First-principles data

magnesium acetylide (space group P42/mnm, tetragonal), ε_biax = +0.8% in the (001) plane / MS2 / V/N 12.7 Å³/atom